Calculated properties

gaseous Mo(C2H4)(CO), name: carbonyl(ethylene)molybdenum by ωB97X-D3(BJ) (remark: a ground state's spin is unsure) -> Mo partial atomic charge (Hirshfeld) 0.29 e, sum of Hirshfeld atomic charges over the ethylene ligand -0.23 e, sum of Hirshfeld atomic charges over the CO ligand -0.06 e, Mo Hirshfeld spin population 3.64, Hirshfeld spin population on the ethylene ligand -0.01, sum of Hirshfeld spin populations on C and O of the carbonyl ligand 0.37
gaseous MoI3⁺, triplet, cation of: molybdenum triiodide by ωB97X-D3(BJ) -> Mo partial atomic charge (Hirshfeld) 0.52 e, least positive iodine partial atomic charge (Hirshfeld) 0.13 e, most positive I net atomic charge by Hirshfeld partitioning 0.18 e, Mo Hirshfeld spin population 1.87, lowest Hirshfeld atomic spin density among the I atoms -0.01, most positive spin population of an individual iodine atom from Hirshfeld analysis 0.13
gaseous Mo(EtCp)(CO)(NO)⁺, doublet, cation of: carbonyl(ethylcyclopentadienyl)(nitrosyl)molybdenum by ωB97X-D3(BJ) -> Mo partial atomic charge (Hirshfeld) 0.53 e, Hirshfeld group charge of the ethyl-substituted Cp ligand 0.43 e, sum of Hirshfeld atomic charges over the CO ligand 0.11 e, Hirshfeld charge on the nitrosyl ligand -0.07 e, Mo Hirshfeld spin population 1.00, Hirshfeld spin population on the ethylcyclopentadienyl ligand 0.14
gaseous MoO2Cl2(py)⁺, doublet, rearranged, cation of: dichlorodioxo(pyridine)molybdenum by ωB97X-D3(BJ) -> Mo partial atomic charge (Hirshfeld) 0.86 e, least positive oxygen partial atomic charge (Hirshfeld) -0.25 e, most positive O net atomic charge by Hirshfeld partitioning -0.20 e, least positive chlorine partial atomic charge (Hirshfeld) -0.14 e, most positive Cl net atomic charge by Hirshfeld partitioning -0.08 e, Mo Hirshfeld spin population 0.80
gaseous Mo(CO)(CNMe)⁻, doublet, anion of: carbonyl(methyl isocyanide)molybdenum by ωB97X-D3(BJ) -> Mo partial atomic charge (Hirshfeld) -0.02 e, sum of Hirshfeld atomic charges over the CO ligand -0.47 e, Hirshfeld charge on the methyl isocyanide ligand -0.51 e, Mo Hirshfeld spin population 1.10, sum of Hirshfeld spin populations on C and O of the carbonyl ligand -0.05, Hirshfeld spin population on the methyl isocyanide ligand -0.06
gaseous Mo(acac)⁺, quintet, cation of: (acetylacetonato)molybdenum by ωB97X-D3(BJ) -> Mo partial atomic charge (Hirshfeld) 0.86 e, net Hirshfeld charge on the acetylacetonato ligand 0.14 e, Mo Hirshfeld spin population 3.72, Hirshfeld spin population on the acetylacetonato ligand 0.28
gaseous MoF5(NHtBu)⁺, doublet, cation of: (tert-butylamido)pentafluoromolybdenum by ωB97X-D3(BJ) (remark: the ion is at best metastable) -> Mo partial atomic charge (Hirshfeld) 1.20 e, least positive fluorine partial atomic charge (Hirshfeld) -0.14 e, most positive F net atomic charge by Hirshfeld partitioning -0.11 e, Hirshfeld charge on the tert-butylamido ligand 0.45 e, Mo Hirshfeld spin population 0.01, lowest Hirshfeld atomic spin density among the F atoms -0.01
gaseous Mo(CO)2⁻, doublet, anion of: dicarbonylmolybdenum by ωB97X-D3(BJ) -> Mo partial atomic charge (Hirshfeld) -0.10 e, Hirshfeld charge per carbonyl ligand -0.45 e, Mo Hirshfeld spin population 1.07, Hirshfeld spin per CO -0.03
gaseous MoF5(OH)⁻, doublet, anion of: pentafluoro(hydroxo)molybdenum by ωB97X-D3(BJ) -> Mo partial atomic charge (Hirshfeld) 0.86 e, least positive fluorine partial atomic charge (Hirshfeld) -0.34 e, most positive F net atomic charge by Hirshfeld partitioning -0.29 e, total Hirshfeld charge on the hydroxido ligand -0.26 e, Mo Hirshfeld spin population 0.81, lowest Hirshfeld atomic spin density among the F atoms -0.01
gaseous MoCl4(NMe2)⁺, singlet, cation of: tetrachloro(dimethylamido)molybdenum by ωB97X-D3(BJ) -> Mo partial atomic charge (Hirshfeld) 0.80 e, least positive chlorine partial atomic charge (Hirshfeld) -0.10 e, most positive Cl net atomic charge by Hirshfeld partitioning 0.00 e, net charge on the dimethylamino ligand from Hirshfeld population analysis 0.40 e
gaseous Mo(O)Et, name: ethyloxomolybdenum by ωB97X-D3(BJ) -> Mo partial atomic charge (Hirshfeld) 0.52 e, O partial atomic charge (Hirshfeld) -0.39 e, net Hirshfeld charge on the Et ligand -0.12 e, Mo Hirshfeld spin population 2.79, O Hirshfeld spin population 0.05, ethyl group Hirshfeld spin population 0.16
gaseous MoO2(acac), name: (acetylacetonato)dioxomolybdenum by ωB97X-D3(BJ) -> Mo partial atomic charge (Hirshfeld) 0.85 e, charge from Hirshfeld population analysis on each terminal O bound to the central Mo -0.41 e, net Hirshfeld charge on the acetylacetonato ligand -0.04 e, Mo Hirshfeld spin population 0.84, Hirshfeld spin population of each monatomic O ligand on the central Mo 0.03, Hirshfeld spin population on the acetylacetonato ligand 0.09